compound	system	theory	remark	result
a-Al2O3 (7.2 OH/nm²)	reaction O-H* + MoO2Cl2 → O-MoO2Cl* + HCl at a full inhibitor layer of methanethiol (bound by MeSH + OH* → CH3S* + H2O; 4.5 per nm²), less one molecule per cell,, 1.11 nm² periodic slab model	r²SCAN+rVV10	an unconfirmed saddle; one patch of a glass that a learned potential made; the slab has a lower form	Bader charge of the reacting O atom at the transition state -1.35 e; Bader charge of the reacting H atom at the transition state 0.61 e; Bader charge of the reacting Mo atom at the transition state 2.51 e; Bader charge of the reacting Cl atom at the transition state -0.66 e
dried a-SiO2 with strained, exposed Si sites and 1.4 free OH/nm²	reaction SiH4 → SiH3* + H*, 1.45 nm² periodic slab model	r²SCAN+rVV10	one patch of a glass that a learned potential made; the slab has a lower form	Bader charge of the reacting O atom at the transition state -1.68 e; Bader charge of the reacting H atom at the transition state -0.75 e
a-HfO2 (6.7 OH/nm²)	reaction HfCl4 → HfCl3* + Cl* at a full inhibitor layer of (dimethylamino)trimethylsilane (bound by SiMe3(NMe2) + H* → SiC3H9* + C2H7N; 2.5 per nm²), less one molecule per cell,, 1.19 nm² periodic slab model	r²SCAN+rVV10	an unconfirmed saddle; one patch of a glass that a learned potential made	Bader charge of the reacting O atom at the transition state -1.33 e; Bader charge of the reacting Cl atom at the transition state -0.68 e